Crystal & Functional & Remark & Rate per path of the adatom exchange mechanism with a surface-layer atom at 25 °C [s⁻¹] & Rate per path of the adatom exchange mechanism with a surface-layer atom at 100 °C [s⁻¹] & Rate per path of the adatom exchange mechanism with a surface-layer atom at 250 °C [s⁻¹] & Rate per path of the adatom exchange mechanism with a surface-layer atom at 400 °C [s⁻¹] \\
\hline
lone Mo atom adsorbed on Au(111) with both in-plane lattice constants expanded by 1.5% & transition-state theory on PBEsol with r2SCAN+rVV10's prefactor & not checked against measurements; the prefactor is assumed, and may be tenfold off & 11000 & 510000 & 3.9e+07 & 4.3e+08 \\